DFT results

- C (carbon) (Fd3̄m, cubic), Be_C-S_C, charge -1, spin 1/2, about Cs symmetry, nucleus: C with 3 C at 1.51 Å and 1 Be at 1.61 Å, 2.54 Å from the atom with the most spin: DD-PBE0 on HSE06 geometries carbon-13 contact hyperfine coupling 24.3 MHz, ¹³C anisotropic hyperfine parameter b (A∥ = a + 2b) 1.69 MHz, N↑ − N↓ in the atom's Voronoi cell 0.025 electrons
- 4H-silicon carbide, P substituting for Si next to vanadium substituting for Si, 4H polytype, charge +1, spin 1/2, on the quasi-cubic site of Si and the quasi-cubic site of Si, about C1 symmetry, nucleus: C with 3 Si at 1.87 to 1.88 Å and 1 V at 1.98 Å, 1.98 Å from the atom with the most spin: r2SCAN on HSE06 geometries (remark: in a test radical the isotropic part was over 25% off the all-electron value) carbon-13 contact hyperfine coupling -16.6 MHz, ¹³C anisotropic hyperfine parameter b (A∥ = a + 2b) 0.93 MHz
- alpha-alumina, C_Al-V_Al, charge +3, spin 5/2, about C1 symmetry, nucleus: C with 3 O at 1.28 to 1.29 Å, part of the defect, 6.87 Å from the atom with the most spin: PBEsol on HSE06 geometries carbon-13 contact hyperfine coupling -0.06 MHz, ¹³C anisotropic hyperfine parameter b (A∥ = a + 2b) 0.16 MHz, N↑ − N↓ in the atom's Voronoi cell 0.000 electrons
- wurtzite aluminum nitride (P6₃mc, hexagonal), C_N-Li_Al, charge -2, spin 1/2, about C3v symmetry, nucleus: C with 3 Al at 1.89 Å and 1 Li at 2.21 Å, part of the defect and with the most spin: PBEsol on HSE06 geometries carbon-13 contact hyperfine coupling 43.1 MHz, ¹³C anisotropic hyperfine parameter b (A∥ = a + 2b) 55.5 MHz, N↑ − N↓ in the atom's Voronoi cell 0.642 electrons